V2Bi4O11 in P-1, interstitial H (H_i), in the growth that favours it most by r2SCAN with HSE06 band edges → E_f(q = +1, E_F = E_VBM) -1.60 eV, E_f(q = 0, E_F = E_VBM) 0.57 eV, E_f(q = -1, E_F = E_VBM) 4.49 eV
(0001)-oriented Pt3MnCa2 surface in R-3m, outermost layer Mn, subsurface Ca and, on the other side, outermost layer Ca, subsurface 3 Pt by r²SCAN → average surface formation energy 1.30 J/m2, mean tensile surface stress averaged over in-plane directions 2.0 N/m
(110)-oriented Be13Sr surface in Fm-3c, outermost layer Be, subsurface 2 Be by r²SCAN → direction-averaged surface stress (tensile positive) 0.5 N/m
RbLaW2O8 in C2/m, Rb on La's site by r2SCAN with HSE06 band edges (remark: further charges may be stable) → charge-state transition level (-/2-) referenced to the VBM 1.13 eV, charge-state transition level (-/2-) under the CBM 4.06 eV
Au2SrS2 in I41/amd, self-trapped hole (STH) by r2SCAN+rVV10 (remark: no self-trapped carrier was found) → polaron binding energy 0.00 eV
(10-3)-oriented Ta3YN6 surface in P21/m, outermost layer N, subsurface N and N by r²SCAN → height of occupied surface states above the valence-band maximum (VBM) 0.12 eV, direction-averaged surface stress (tensile positive) 3.1 N/m
FeB-type TiSi, Si hopping between interstitial positions, path: the easiest that leads in all three directions by r2SCAN on a learned potential's paths → E_m (3D) 1.61 eV
(0001)-oriented AuMg3 surface in P63/mmc, outermost layer Mg, subsurface MgAu by r²SCAN → work function Φ 3.29 eV